Simulation summary

rock-salt indium(III) antimonide [Fm-3m]; PBE; unit-cell edge length a: 6.125 Å; volumetric mass density: 6.837 g/cm³; avg. NN distance rNN: 3.063 Å; vs experimental value: InSb (F-43m): density = 5.775 g/cm³ (298 K)
CaMg4Mn [P-6m2]; PBEsol (remark: doubtful: it includes the strain energy of another functional's geometry); E_f: 0.28 eV atom⁻¹
VMoN2 [R-3m]; PBE (remark: doubtful); Debye temperature (elastic): 570.7 K
HfO8Ti3 [Cmmm]; PBE+U; harmonic mean of the directional hole effective masses: 2.162 m0
Cd6S3SeTe2 [P3m1], biaxially strained by +3% in the (11-20) plane, cell otherwise fixed; Stillinger-Weber (force field); strain-induced change in total energy: 18.98 meV per atom; average in-plane stress (tensile positive): 3.412 GPa
nickel monosilicide [P63/mmc], initialized in the wurtzite phase; PBEsol; volumetric mass density: 4.817 g/cm³; avg. NN distance rNN: 2.230 Å; unit-cell edge length a: 3.936 Å; lattice parameter c: 4.459 Å; min. NN distance for Ni: 2.230 Å; vs experimental value: NiSi (B31 (MnP type), Pnma): density = 5.86 g/cm³
TaWSSe3 [P3m1]; LAK (remark: doubtful: it includes the strain energy of another functional's geometry); E_f: -0.68 eV atom⁻¹
GePt4Si3 [Pm], -3.6% (100) biaxial strain; r2SCAN; cell volume per atom: 15.0 Å3/atom
BaTiTe2H2 [Pmm2], +2.25% biaxial strain in the (100) plane; SevenNet-0 (machine-learned potential) (remark: without LO-TO splitting); highest Γ-point phonon frequency: 1771 cm⁻¹
FeCoPtNi5 [P4/mmm]; PBE; E_f: -0.06 eV atom⁻¹
Ge2SSe3, two-dimensional crystal; RPBE (remark: doubtful: the gap is so narrow that the bands may be crossed or inverted); computed minimum direct energy gap: 0.163 eV
GaInTe2, two-dimensional crystal; r2SCAN+SOC (remark: doubtful); electron affinity (EA): 3.82 eV